Computed values

With r2SCAN meta-GGA, we obtain for Tb$_{5}$Al$_{4}$C$_{6}$H$_{2}$ [#166] a formation energy of -0.52 eV atom⁻¹. Calculations on Ba3BN3 [P4/mmm] with r2SCAN meta-GGA yield a formation energy of -1.00 eV atom⁻¹. Calculations on WO3 [P63cm] with r²SCAN+rVV10 yield a formation energy of -2.31 eV atom⁻¹. As measured, WO3 (phase not stated) has a formation enthalpy of -836.8 kJ/mol (298 K, nonstoichiometric compound). With DFT (PBEsol), we obtain for MoLi$_{4}$O$_{5}$ [#15] a formation energy of -2.18 eV atom⁻¹. Calculations on Mo$_{12}$Ru$_{6}$SnSe$_{24}$ [#1] with r²SCAN+rVV10 yield a formation energy of -0.60 eV atom⁻¹. Calculations on PbCN2 [Pnma] with r2SCAN meta-GGA yield a formation energy of 0.06 eV atom⁻¹. With r2SCAN meta-GGA, we obtain for cubic CsPbF3 [Pm-3m] a formation energy of -2.70 eV atom⁻¹. With r2SCAN meta-GGA, we obtain for CuLa$_{3}$SiS$_{7}$ [#173] a formation energy of -1.90 eV atom⁻¹.